Calculated properties

tetragonal Ni$_3$Ge [I4/mmm, tetragonal], (100) surface, 9.0 Å thick film | PET-OMat-S (machine-learned potential) | specific surface energy 1.82 J/m²